At the RPBE//r2SCAN+rVV10 level, the removal of one surface atom as GeH2(g) on Ge(100)-(2×1), with one H on each dimer atom, after adsorbing 0.8 HF per nm² (1.28 nm² cell) (remark: not checked against measurements; a rebuilt layer, which a real surface needn't reach; an upper bound) shows a minimum removal energy over the sites sampled, any ligands coming from the surface of 2.65 eV. According to r2SCAN+rVV10, the removal of one surface atom as CF4(g) on 4H-SiC(000-1), with one H on each top C atom, after replacing 12.2 H per nm² by F (0.98 nm² cell) (remark: not checked against measurements; a rebuilt layer, which a real surface needn't reach; an upper bound; on the hexagonally stacked one of this polytype's two terraces) has a minimum removal energy over the sites sampled, any ligands coming from the surface of 13.96 eV. According to r2SCAN+rVV10, the removal of one surface atom as GaBr3(g) on Br-covered GaAs(110) at a coverage of 11.8 Br atoms/nm², starting from the clean surface (cell area 1.35 nm²) (remark: not checked against measurements; a rebuilt layer, which a real surface needn't reach; an upper bound) has a minimum removal energy over the sites sampled, any ligands coming from the surface of 1.01 eV. According to rev-vdW-DF2//r2SCAN+rVV10, the removal of one surface atom as SiF4(g) on Si(100)-(2×1) passivated with one Br per dimer atom, in which 3.4 Br/nm² have been swapped for F (cell area 1.18 nm²) (remark: not checked against measurements; an upper bound) has a minimum removal energy over the sites sampled, any ligands coming from the surface of 4.18 eV. At the RPBE//r2SCAN+rVV10 level, the removal of one surface atom as SiCl4(g) on β-phase Si3N4(0001) with 6.0 OH and 6.0 NH per nm² and 4.0 HCl per nm² adsorbed on it (cell area 1.50 nm²) (remark: not checked against measurements; a rebuilt layer, which a real surface needn't reach; an upper bound; the starting surface has a lower form) shows a minimum removal energy over the sites sampled, any ligands coming from the surface of 2.91 eV.